| Crystal | Symmetry | Method | Calculated density [g/cc] | Energy relative to competing phases [meV/atom] | Atomization energy per atom [eV per atom] | Electronic density of states at the Fermi level N(E_F) [per eV per atom] |
|---|---|---|---|---|---|---|
| Sc2TaN3 | Pnma | DFT (r2SCAN) | 7.95 | 85 | 6.95 | 0.25 |